AlHBr* ⟶ AlH* + Br* at the Al-terminated (110) facet of γ-phase TiAl
functional: optB88-vdW//rev-vdW-DF2
remark: this method puts whole depositions too far uphill
reaction energy (each species adsorbed separately): 0.13 eV

o-HfO2 (Pca2₁, polar), (111) film, equibiaxial strain +2%, lowest known unconstrained path from this search for polarization switching in 32 f.u.
functional: r²SCAN+rVV10
remark: the saddle is unconfirmed
volume per cation site (at the transition state): 33.53 Å³
computed band gap (at the transition state): 4.95 eV

conversion of Ti(CH3)Cl3* + H* to TiCl3* + CH4* on the Si termination of C49-TiSi2(021) (cell axes a < c < b)
functional: harmonic transition-state theory on r²SCAN+rVV10//rev-vdW-DF2
remark: the same calculation in rev-vdW-DF2 missed its lab check on barriers; a lower minimum lies just before the saddle; DFT didn't follow the whole path
log10 of the forward rate constant in s⁻¹ (200 °C, per site at unit coverages): 8.1
log10 of the forward rate constant in s⁻¹ (300 °C, per site at unit coverages): 8.6
log10 of the forward rate constant in s⁻¹ (400 °C, per site at unit coverages): 9.0

gaseous MoCpCl⁻, doublet, anion of: chloro(cyclopentadienyl)molybdenum
functional: ωB97X-D3(BJ)
zero-point energy: 2.269 eV

V_O defect in the interface region of Al2O3 on GaN(0001), amorphous Al2O3 on GaN(000-1) (N face), interface no. 2, 1.7 Å from the interface into the Al2O3, site with 3 Al nearest neighbours
functional: HSE06
remark: one site in one model; the defect moves or rebonds away from this site
net spin moment (charge state 0): 0.00 μB
shortest distance across the vacancy, Al-Al (charge state 0): 3.34 Å

monoclinic (P21/c) ZrO2 with uncompensated vacancies on 1.56% of the O sites, clamped to the polar phase's (111) plane at 0% biaxial strain, in its own lowest orientation, Zr32O63 cell
functional: r²SCAN+rVV10
remark: the monoclinic phase is strongly distorted
effective coordination number of Zr: 6.1
mean bond length of Zr: 2.131 Å
effective coordination number of O: 3.2
mean bond length of O: 2.134 Å

PtAl2 in Fm-3m, #225, 1/2[1-10](110) slip, slip between atomic layers separated by 2.09 Å
functional: RPBE on r²SCAN geometries
remark: not checked against measurements
unstable stacking fault energy (relaxed only along the normal): 1238 mJ/m²

solid Zn(C9H16NO2)2 (C9H16NO2 has SMILES COCCCN=C(C)C=C(C)[O-]), P2/c phase, molecular solid, 2 formula units in each primitive cell
functional: rev-vdW-DF2
remark: this method missed its lab check on differences between like compounds
change in zero-point energy on sublimation: -7.0 kJ/mol